Simulation summary

We ran r2SCAN with spin–orbit coupling + Boltzmann transport with a constant mean free path on ZrCu (P21/m) (r2SCAN structure, axes a < b < c) (remark: the same calculation in r2SCAN missed its lab check; the lattice has imaginary phonons at 295 K in one or more functionals; the mean Hall coefficient's sign depends on the scattering that is assumed) and found that its ordinary weak-field Hall coefficient at 295 K (negative if electron-like) (averaged over directions) is 0.162 ×10⁻¹⁰ m³/C.